Calculations on CsBr [P63/mmc] with rMS-RPBEl yield a calculated band gap of 4.95 eV. When CsBr (CsCl type, Pm-3m) is measured, the band gap is 7.3 eV (mostly low-temperature values).

With hybrid DFT (HSE06), we obtain for the (010) surface of TiNb2Mo3 [Cmm2] (6.8 Å film) a calculated band gap of 0.00 eV.